Within WC, PbHg2ZnTe4 (space group #160) is found to have an enthalpy of formation of -0.15 eV/atom.